Relaxed structures from a DFT study of interstitial F at the C core of the 30° Shockley partial in SiC (F-43m)

They can include metastable forms and reference structures, such as a clean host or a free molecule. Learned potentials proposed many of the starting structures, and made any amorphous part.

The defect in the dipole's cell (C288FSi288, net moment 1 μB), relaxed in r2SCAN:
577
Lattice="16.4965 -15.1155 0.7512 15.6266 15.1155 -0.6638 0 0 12.3218" pbc="T T T"
C 9.607 7.229 -0.273
Si 20.338 5.352 -0.164
C 20.322 7.227 -0.17
Si 11.403 7.849 -0.191
Si 22.092 7.865 -0.226
C 11.421 9.748 -0.171
C 16.856 2.198 -0.051
Si 13.269 2.821 -0.09
Si 18.615 2.834 -0.075
C 13.223 4.71 -0.142
C 18.573 4.715 -0.121
Si 15.001 5.337 -0.121
C 14.986 7.224 -0.132
Si 16.766 7.852 -0.127
C 16.77 9.737 -0.103
Si 13.219 10.368 -0.11
Si 18.549 10.365 -0.122
C 18.565 12.248 -0.068
Si 11.646 0.294 0.026
Si 16.938 0.313 0.036
C 13.263 12.262 -0.04
Si 15.066 12.897 -0.019
C 9.954 -0.364 0.083
Si 9.985 -2.24 0.221
Si 20.637 -2.192 0.184
C 22.52 -5.333 0.319
C 24.322 -2.76 0.338
Si 8.253 -4.811 0.366
Si 24.314 -4.69 0.388
C 8.273 -2.997 0.367
C 6.463 -5.392 0.455
Si 4.706 -2.228 0.554
Si 26.151 -2.191 0.639
C 4.722 -0.336 0.681
C 31.672 -0.322 0.846
Si 3.041 0.317 0.751
C 26.31 -0.291 0.924
Si 29.927 0.32 0.891
C 3.231 2.21 0.914
Si 5.061 2.811 0.97
Si 26.541 2.906 1.129
C 5.097 4.71 1.058
C 26.547 4.768 1.165
Si 6.904 5.312 1.188
Si 8.707 7.865 1.241
C 7.359 -0.518 1.304
C 8.782 2.14 1.317
C 24.765 2.337 1.265
C 10.524 4.698 1.328
Si 22.993 5.392 1.289
C 22.985 7.253 1.297
Si 10.562 2.801 1.382
Si 21.264 2.854 1.407
C 15.903 4.711 1.428
C 21.236 4.731 1.369
Si 12.311 5.329 1.38
Si 17.675 5.341 1.419
C 12.303 7.224 1.364
C 17.657 7.223 1.409
Si 14.091 7.85 1.405
Si 19.431 7.853 1.381
C 14.103 9.741 1.43
C 19.429 9.73 1.401
Si 15.892 10.369 1.447
C 23.132 -0.299 1.543
Si 24.756 0.528 1.451
C 14.183 2.195 1.474
C 19.517 2.206 1.471
Si 15.949 2.825 1.476
C 15.929 12.259 1.509
Si 17.719 12.896 1.499
C 12.524 -0.326 1.61
C 17.853 -0.317 1.589
Si 9 0.257 1.555
Si 14.275 0.309 1.579
Si 19.602 0.323 1.561
C 14.399 -12.901 1.689
Si 16.188 -12.271 1.67
C 16.231 -10.38 1.729
Si 18.02 -9.755 1.741
Si 16.222 -4.718 1.737
C 16.178 -2.833 1.688
Si 12.607 -2.208 1.701
Si 17.944 -2.203 1.686
Si 12.696 -9.731 1.776
C 12.693 -7.855 1.794
C 18.033 -7.863 1.764
Si 14.468 -7.229 1.763
Si 19.821 -7.241 1.8
C 14.449 -5.347 1.75
C 19.813 -5.345 1.782
Si 10.888 -4.732 1.812
Si 21.599 -4.716 1.831
C 10.857 -2.856 1.774
C 21.566 -2.819 1.769
Si 23.346 -2.176 1.802
C 23.414 -7.887 1.92
Si 9.138 -7.245 1.895
C 9.127 -5.385 1.907
Si 7.361 -2.312 1.857
C 25.218 -5.333 1.965
Si 5.575 -4.762 2.011
C 5.586 -2.896 2.043
Si 27.024 -4.733 2.108
Si 5.791 0.264 2.135
C 27.06 -2.833 2.18
Si 28.881 -2.22 2.258
C 2.177 -0.326 2.284
Si 0.438 0.316 2.328
C 29.015 -0.321 2.409
Si 27.297 0.341 2.487
C 5.985 2.15 2.507
C 27.38 2.231 2.641
Si 25.664 5.39 2.729
Si 7.816 2.735 2.78
Si 23.878 2.948 2.826
C 7.812 4.66 2.766
C 23.881 4.792 2.816
Si 9.605 5.313 2.84
C 9.607 7.226 2.808
C 22.159 2.23 2.949
C 13.219 4.706 2.939
Si 20.339 5.355 2.916
C 14.986 7.223 2.948
C 20.323 7.231 2.91
Si 11.401 7.85 2.89
Si 22.094 7.87 2.853
C 11.418 9.751 2.91
C 11.484 2.181 2.966
C 16.858 2.198 3.027
Si 13.263 2.816 2.991
Si 18.615 2.834 3.004
C 18.574 4.716 2.958
Si 15 5.335 2.96
Si 16.767 7.853 2.953
C 16.775 9.74 2.977
Si 13.215 10.369 2.972
Si 18.558 10.369 2.959
C 13.255 12.264 3.042
C 18.596 12.258 3.01
C 15.195 -0.32 3.126
C 20.497 -0.31 3.129
Si 11.585 0.297 3.126
Si 16.944 0.313 3.112
Si 22.218 0.35 3.062
Si 15.057 12.897 3.063
C 17.055 -12.904 3.2
Si 13.537 -12.259 3.249
Si 18.857 -12.277 3.213
C 13.514 -2.841 3.241
Si 15.272 -2.205 3.214
C 9.8 -0.348 3.203
C 13.567 -10.374 3.301
C 18.904 -10.384 3.283
Si 20.703 -9.769 3.338
Si 15.35 -9.746 3.279
C 15.356 -7.86 3.3
Si 11.804 -7.232 3.347
Si 17.138 -7.234 3.301
C 11.788 -5.359 3.337
C 17.123 -5.346 3.287
Si 13.553 -4.721 3.291
Si 18.902 -4.721 3.305
C 18.859 -2.831 3.251
Si 9.947 -2.222 3.307
Si 20.63 -2.198 3.27
C 10.033 -7.869 3.408
C 20.72 -7.867 3.355
Si 22.515 -7.247 3.432
C 22.52 -5.333 3.4
C 24.325 -2.758 3.418
C 6.457 -5.377 3.535
Si 8.222 -4.74 3.452
Si 24.315 -4.692 3.47
C 8.188 -2.838 3.453
Si 4.765 -2.241 3.629
Si 26.165 -2.202 3.717
C 4.93 -0.35 3.727
Si 3.142 0.301 3.813
C 31.645 -0.322 3.929
C 26.371 -0.311 4.002
Si 29.904 0.321 3.981
C 3.256 2.198 3.988
Si 5.075 2.803 4.05
Si 24.751 0.528 4.1
C 5.102 4.706 4.131
Si 26.544 2.909 4.215
C 26.548 4.77 4.249
C 24.776 2.334 4.342
Si 6.906 5.31 4.267
Si 8.707 7.865 4.322
C 8.753 2.123 4.415
C 10.518 4.691 4.411
C 21.233 4.732 4.449
Si 22.99 5.395 4.375
C 12.301 7.222 4.444
C 22.984 7.255 4.375
Si 10.551 2.79 4.472
Si 21.258 2.855 4.493
C 15.905 4.711 4.508
Si 12.308 5.326 4.462
Si 17.676 5.341 4.499
C 17.657 7.223 4.489
Si 14.09 7.849 4.485
Si 19.431 7.853 4.462
C 14.104 9.741 4.509
C 19.427 9.728 4.485
Si 15.893 10.369 4.526
C 23.189 -0.277 4.625
Si 14.286 0.308 4.643
Si 19.587 0.323 4.649
C 14.185 2.195 4.551
C 19.512 2.206 4.551
Si 15.951 2.826 4.555
C 15.932 12.26 4.583
Si 17.724 12.898 4.572
C 12.54 -0.329 4.661
C 17.842 -0.318 4.67
C 14.391 -12.9 4.771
Si 16.182 -12.269 4.751
C 16.227 -10.379 4.81
Si 18.018 -9.752 4.822
C 18.031 -7.861 4.845
Si 14.467 -7.229 4.845
C 14.448 -5.347 4.833
Si 16.22 -4.719 4.819
C 10.861 -2.861 4.83
C 16.175 -2.834 4.77
C 21.573 -2.811 4.85
Si 12.611 -2.212 4.769
Si 17.94 -2.203 4.768
Si 8.933 0.252 4.804
Si 12.696 -9.73 4.859
C 12.692 -7.855 4.877
Si 19.821 -7.238 4.881
C 19.814 -5.342 4.862
Si 10.891 -4.737 4.88
Si 21.602 -4.711 4.913
Si 23.359 -2.16 4.887
C 23.415 -7.889 4.998
Si 9.138 -7.248 4.957
C 9.129 -5.389 4.954
C 25.217 -5.333 5.046
Si 5.573 -4.765 5.103
Si 7.341 -2.306 5.089
Si 27.021 -4.73 5.193
C 5.576 -2.904 5.152
C 27.053 -2.827 5.271
Si 28.873 -2.213 5.343
C 2.196 -0.323 5.328
Si 0.449 0.315 5.384
Si 5.719 0.281 5.378
C 28.985 -0.314 5.502
C 7.348 -0.505 5.643
Si 27.244 0.35 5.599
C 5.956 2.173 5.604
C 27.372 2.235 5.727
C 7.807 4.668 5.848
Si 25.657 5.394 5.813
Si 7.799 2.747 5.877
Si 23.882 2.918 5.907
C 23.88 4.78 5.891
Si 9.604 5.315 5.923
C 9.607 7.227 5.888
Si 22.092 7.865 5.935
C 11.503 2.185 6.045
C 22.156 2.228 6.024
C 13.224 4.711 6.019
C 18.573 4.715 6.04
Si 15.003 5.337 6.04
Si 20.338 5.353 5.998
C 14.987 7.225 6.029
C 20.322 7.227 5.991
Si 11.402 7.85 5.971
Si 16.767 7.853 6.034
C 11.42 9.75 5.989
Si 18.551 10.367 6.04
Si 22.24 0.349 6.131
C 16.856 2.198 6.109
Si 13.272 2.823 6.071
Si 18.614 2.834 6.087
C 16.771 9.738 6.057
Si 13.218 10.37 6.051
C 18.569 12.248 6.092
C 13.262 12.264 6.117
Si 15.065 12.898 6.14
C 15.184 -0.319 6.209
C 20.5 -0.304 6.193
Si 11.671 0.298 6.196
Si 16.938 0.312 6.194
C 17.058 -12.904 6.273
Si 13.53 -12.261 6.333
Si 18.86 -12.279 6.288
C 13.506 -2.837 6.322
C 18.858 -2.831 6.33
Si 15.267 -2.204 6.296
Si 20.629 -2.191 6.347
C 9.983 -0.363 6.256
C 13.566 -10.375 6.383
C 18.905 -10.384 6.357
Si 20.704 -9.77 6.414
Si 15.349 -9.747 6.36
C 15.356 -7.861 6.381
C 20.72 -7.868 6.432
Si 11.8 -7.228 6.429
Si 17.137 -7.234 6.382
C 11.78 -5.352 6.419
C 17.123 -5.346 6.367
Si 13.548 -4.719 6.372
Si 18.902 -4.72 6.385
Si 9.991 -2.249 6.382
C 10.024 -7.853 6.491
Si 22.515 -7.247 6.511
C 22.519 -5.334 6.48
Si 8.255 -4.813 6.526
C 8.277 -2.999 6.513
C 24.318 -2.762 6.499
C 6.464 -5.391 6.616
Si 24.313 -4.69 6.551
Si 4.71 -2.22 6.715
Si 26.146 -2.178 6.808
C 4.746 -0.335 6.841
Si 3.062 0.316 6.914
C 31.669 -0.321 6.999
C 26.293 -0.283 7.099
Si 29.922 0.321 7.05
C 3.231 2.211 7.073
Si 5.058 2.817 7.137
C 5.095 4.717 7.214
C 7.379 -0.5 7.308
Si 26.523 2.902 7.297
C 26.545 4.768 7.329
Si 6.903 5.314 7.35
C 24.75 2.349 7.419
Si 8.707 7.867 7.402
C 8.787 2.141 7.483
Si 10.565 2.802 7.55
C 10.526 4.7 7.489
C 21.236 4.731 7.53
Si 12.312 5.331 7.542
Si 22.993 5.396 7.452
C 12.304 7.226 7.524
C 22.985 7.258 7.457
Si 19.434 7.857 7.542
C 14.186 2.197 7.635
C 19.516 2.206 7.633
Si 15.951 2.827 7.637
Si 21.266 2.853 7.572
C 15.906 4.712 7.589
Si 17.677 5.343 7.58
C 17.659 7.226 7.57
Si 14.091 7.851 7.565
C 14.104 9.743 7.59
C 19.432 9.735 7.562
Si 15.892 10.37 7.608
C 17.848 -0.317 7.749
C 23.089 -0.309 7.667
Si 9.005 0.253 7.723
Si 14.286 0.31 7.74
Si 19.597 0.322 7.722
Si 24.725 0.532 7.749
C 15.929 12.26 7.668
Si 17.72 12.897 7.658
C 14.396 -12.901 7.848
Si 16.185 -12.271 7.83
C 16.176 -2.833 7.849
Si 17.942 -2.203 7.847
C 12.542 -0.324 7.77
C 16.229 -10.381 7.89
Si 18.019 -9.756 7.902
Si 12.693 -9.732 7.939
C 18.031 -7.864 7.925
Si 14.467 -7.229 7.925
C 14.448 -5.347 7.912
C 19.811 -5.347 7.942
Si 16.22 -4.719 7.899
C 10.86 -2.854 7.934
C 21.557 -2.823 7.929
Si 12.611 -2.207 7.862
C 12.692 -7.855 7.956
Si 19.82 -7.241 7.961
Si 10.89 -4.729 7.973
Si 21.596 -4.716 7.992
Si 7.366 -2.282 7.989
Si 23.332 -2.164 7.954
C 23.414 -7.885 8.079
Si 9.137 -7.239 8.058
C 9.127 -5.376 8.071
C 25.219 -5.331 8.126
Si 5.58 -4.751 8.173
C 5.593 -2.884 8.204
Si 27.024 -4.729 8.269
C 27.062 -2.831 8.342
Si 5.88 0.267 8.324
Si 28.883 -2.217 8.418
C 2.176 -0.325 8.437
Si 0.438 0.316 8.483
C 29.024 -0.321 8.568
Si 27.298 0.329 8.655
C 5.979 2.173 8.652
C 27.376 2.227 8.802
Si 7.817 2.744 8.949
C 7.814 4.67 8.924
Si 25.662 5.393 8.892
Si 23.888 2.955 8.99
C 23.878 4.802 8.978
Si 9.607 5.317 9.002
C 9.609 7.23 8.968
Si 22.096 7.877 9.015
C 11.491 2.185 9.13
C 22.165 2.227 9.11
C 13.222 4.709 9.1
C 18.576 4.718 9.12
Si 15.001 5.337 9.121
Si 20.342 5.357 9.078
C 14.987 7.225 9.109
C 20.326 7.234 9.071
Si 11.403 7.852 9.051
Si 16.768 7.854 9.114
C 16.775 9.741 9.137
C 11.419 9.752 9.07
Si 13.216 10.37 9.133
Si 18.558 10.371 9.119
Si 22.221 0.336 9.216
C 16.86 2.199 9.19
Si 13.265 2.819 9.153
Si 18.618 2.835 9.167
C 13.257 12.264 9.202
C 18.593 12.257 9.17
Si 15.058 12.898 9.223
C 15.199 -0.319 9.291
C 20.49 -0.309 9.29
Si 11.599 0.297 9.287
Si 16.947 0.314 9.276
C 17.053 -12.903 9.359
Si 13.531 -12.261 9.409
Si 18.857 -12.278 9.373
C 18.904 -10.383 9.442
Si 15.349 -9.747 9.44
C 17.122 -5.346 9.448
C 13.515 -2.839 9.403
C 18.856 -2.832 9.412
Si 15.273 -2.204 9.377
Si 20.628 -2.196 9.43
C 9.848 -0.342 9.355
C 13.567 -10.374 9.462
Si 20.704 -9.767 9.497
C 15.356 -7.86 9.461
C 20.721 -7.865 9.515
Si 11.804 -7.23 9.508
Si 17.137 -7.234 9.461
C 11.788 -5.356 9.499
Si 13.553 -4.719 9.452
Si 18.902 -4.721 9.466
Si 9.954 -2.203 9.469
C 10.034 -7.863 9.57
Si 22.516 -7.244 9.592
C 22.521 -5.33 9.56
Si 8.221 -4.715 9.615
Si 24.316 -4.683 9.629
C 8.184 -2.799 9.615
C 24.33 -2.749 9.574
C 6.459 -5.368 9.697
F 7.38 0.134 9.651
Si 4.76 -2.227 9.79
Si 26.178 -2.189 9.884
C 4.89 -0.346 9.893
Si 3.131 0.299 9.973
C 31.65 -0.322 10.088
Si 29.91 0.32 10.14
Si 24.776 0.53 10.127
C 3.251 2.199 10.148
C 26.418 -0.316 10.195
Si 5.074 2.801 10.201
C 5.102 4.707 10.29
Si 26.541 2.909 10.378
C 26.552 4.773 10.409
Si 6.906 5.312 10.425
C 24.784 2.344 10.507
Si 22.993 5.397 10.536
C 22.985 7.259 10.538
Si 8.707 7.867 10.481
C 8.77 2.152 10.583
Si 10.551 2.792 10.637
C 10.522 4.696 10.571
C 21.236 4.732 10.611
Si 12.309 5.328 10.622
C 12.303 7.224 10.604
Si 14.091 7.85 10.645
Si 19.431 7.855 10.623
C 19.428 9.73 10.646
C 14.187 2.196 10.713
C 19.517 2.207 10.714
Si 15.952 2.827 10.716
Si 21.266 2.854 10.65
C 15.905 4.712 10.669
Si 17.676 5.342 10.66
C 17.658 7.224 10.65
C 14.104 9.741 10.67
Si 15.892 10.37 10.686
C 15.93 12.259 10.744
Si 17.721 12.898 10.731
C 12.544 -0.327 10.827
C 17.847 -0.317 10.837
C 23.204 -0.271 10.778
Si 14.286 0.31 10.808
Si 19.595 0.323 10.811
C 14.392 -12.901 10.93
Si 16.182 -12.269 10.911
C 16.176 -2.833 10.932
Si 12.61 -2.209 10.932
Si 17.942 -2.203 10.93
Si 8.821 0.248 10.912
C 16.228 -10.379 10.97
Si 18.019 -9.752 10.982
Si 12.697 -9.729 11.019
C 12.694 -7.853 11.038
C 18.032 -7.86 11.005
Si 14.468 -7.227 11.006
Si 19.822 -7.238 11.042
C 14.449 -5.345 10.994
C 19.816 -5.341 11.023
Si 10.89 -4.731 11.041
Si 16.221 -4.718 10.981
C 10.861 -2.858 10.993
C 21.576 -2.809 11.008
Si 23.362 -2.147 11.038
Si 9.137 -7.241 11.117
C 9.127 -5.379 11.115
Si 21.604 -4.709 11.072
C 23.415 -7.886 11.158
C 25.218 -5.33 11.206
Si 5.574 -4.759 11.263
C 5.573 -2.897 11.313
Si 7.332 -2.274 11.284
Si 27.024 -4.733 11.354
C 27.06 -2.835 11.433
Si 28.879 -2.213 11.506
C 2.184 -0.323 11.492
Si 0.444 0.315 11.546
Si 5.712 0.277 11.539
C 29.008 -0.316 11.671
Si 27.269 0.342 11.74
C 5.952 2.174 11.76
C 27.381 2.232 11.887
C 7.316 -0.49 11.971
Si 7.802 2.75 12.029
C 7.805 4.673 12.009
Si 25.66 5.395 11.969
Si 23.894 2.916 12.052
C 23.885 4.779 12.056
Si 9.603 5.316 12.081
C 11.503 2.184 12.207
C 22.166 2.232 12.188
Si 22.263 0.357 12.276
C 17.057 -12.904 12.435
Si 18.86 -12.278 12.446
C 15.182 -0.319 12.374
C 20.521 -0.304 12.362
Si 13.535 -12.261 12.492
C 13.569 -10.374 12.543
C 18.905 -10.384 12.518
Si 15.351 -9.747 12.521
C 15.357 -7.86 12.541
Si 17.139 -7.234 12.542
C 17.125 -5.345 12.528
Si 13.549 -4.718 12.533
Si 18.905 -4.719 12.546
C 13.505 -2.836 12.485
C 18.863 -2.829 12.492
Si 15.266 -2.203 12.458
Si 20.706 -9.773 12.574
C 10.025 -7.852 12.649
C 20.722 -7.869 12.595
Si 11.801 -7.226 12.588
C 11.78 -5.351 12.58
Si 22.516 -7.247 12.672
